formula	symmetry	case	functional	remark	result
hafnium orthosilicate	I4_1/amd	defect pair of an O monovacancy and a H interstitial defect, spin-1/2 center with charge -2 and roughly C1 symmetry	r2SCAN on HSE06 geometries	-	total spin population on the H atoms 0.12 electrons; total spin population on the Hf atoms 0.54 electrons; total spin population on the O atoms 0.23 electrons; total spin population on the Si atoms 0.10 electrons
beta-silicon nitride	-	defect pair of a Si-on-N antisite and a H interstitial defect, q = -1, S = 1/2, 3-fold coordinated N site with a mean Si–N distance of 1.74 Å, approximate C1 symmetry	DD-PBE0 on HSE06 geometries	this charge is never the stable one	total spin population on the H atoms 0.21 electrons; total spin population on the N atoms 0.22 electrons; total spin population on the Si atoms 0.58 electrons
monoclinic HfO2	P21/c	interstitial H, charge 0, spin 1/2, about C1 symmetry	r2SCAN on HSE06 geometries	this charge is never the stable one	total spin population on the H atoms 0.59 electrons; total spin population on the Hf atoms 0.06 electrons; total spin population on the O atoms 0.35 electrons
α-quartz silicon dioxide	-	defect pair of a Si monovacancy and a H interstitial defect, spin-1/2 center with charge 0 and roughly C1 symmetry	HSE06	-	total spin population on the H atoms 0.00 electrons; total spin population on the O atoms 1.00 electrons; total spin population on the Si atoms 0.01 electrons
bixbyite In2O3	Ia-3	vacancy of In next to interstitial H, charge -1, spin 1/2, on the In site with 6 O at a mean 2.19 Å, about C1 symmetry	r2SCAN on HSE06 geometries	this charge is never the stable one	total spin population on the H atoms 0.00 electrons; total spin population on the In atoms -0.02 electrons; total spin population on the O atoms 1.03 electrons
silicon	-	defect pair of Pt at a substitutional site and a H interstitial defect, Q = 0, S = 1/2, point group ~Cs	PBEsol on HSE06 geometries	-	total spin population on the H atoms 0.01 electrons; total spin population on the Pt atoms 0.16 electrons; total spin population on the Si atoms 0.83 electrons